Calculations on LiRuC2O6 in R-3 with r²SCAN yield a ρ of 4.109 g/cm³, an average nearest-neighbor distance of 1.447 Å, a cell length a of 4.635 Å, a c-axis lattice parameter of 14.86 Å and a ⟨d⟩ from the Ru site to its 6 NNs of 2.059 Å.
Calculations on CdGa2 in I4/mmm, no. 139 with GGA-PBEsol yield a ΔE_f of 0.0 eV atom⁻¹.
With mBEEF, we obtain for Mg2Y3Tl in P-3m1, no. 164 a density of states N(E) averaged over approximately E_F ± 0.2 eV of 0.726 states/eV per atom.
Calculations on matlockite-type GdOCl with GAM yield a volume per atom of 18 Å³/atom.
Calculations on ScPd6Sn2 in P-62m, no. 189 with PET-MAD-S 1.6 (machine-learned potential) yield a ΔE_f of -0.6 eV atom⁻¹.
Calculations on Al5P4Sb in R3m, no. 160 (uniaxial strain ∥ [0001]: +1.5%) with GFN1-xTB (tight binding) yield a volume per atom of 22 Å³/atom.
With r²SCAN, we obtain for Mn3TeO6 in R-3, no. 148 a maximum spin magnetic moment on a single atom of 4.540 μB and a median of the energy distribution of optical transitions of 8.364 eV.
Calculations on CaGa2Se2Te2 in Cccm, no. 66 (+1.2% biaxial strain parallel to (001)) with B3LYP yield a computed minimum vertical band gap of 2.230 eV.
Measurements on PdTe (P63/mmc) find a formation enthalpy of -9 kcal/mol (298 K). Calculations on kotulskite (PdTe) with RPA@r2SCAN yield a ΔE_f of -0.3 eV atom⁻¹.
Calculations on CaPb2O5 in C2/c, no. 15 with GLLB-SC yield a conduction-band effective mass of 0.30 m_0.
Calculations on KRhS2 in R3m, no. 160 with GGA-PBEsol yield a hole effective mass (harmonic mean over directions) of 1.352 m_0, a G_H of 36.44 GPa, a Young's modulus (Voigt–Reuss–Hill average) of 93.44 GPa, a second-order elastic constant C11 of 143.2 GPa and a second-order elastic constant C12 of 55.54 GPa.
Calculations on Pb2TiSnO6 in P4/mmm, no. 123 with GGA-PBEsol yield a hole effective mass (harmonic mean over directions) of 0.469 m_0.
Calculations on Zr6InBi in Pm-3, no. 200 with r²SCAN yield an incompressibility of 102 GPa.
Calculations on LaLuAl2O6 in P4/mmm, no. 123 with SCAN (remark: doubtful: it includes the strain energy of another functional's geometry) yield a ΔE_f of -3.6 eV atom⁻¹.
Calculations on ZrFePd2 in I4/mmm, no. 139 with SevenNet-l3i5 (machine-learned potential) yield a second-order elastic constant C44 of 61.83 GPa, a ν_H of 0.371, an aggregate compressional wave velocity V_P of 5.056 km/s, a transverse wave speed c_T in a polycrystalline solid of 2.291 km/s and a θ_D from elastic constants of 307.2 K.
Calculations on La5Cd2Sn in I4/mcm, no. 140 with AM05 yield a density of states N(E) averaged over approximately E_F ± 0.4 eV of 1.357 states/eV per atom.